First-principles data

Formula  Space group  Functional  Remark  Calculated band gap E_g [eV]
tetragonal NiK2Sr2O2Te2  I4/mmm, #139  HISS  not the ground state  2.03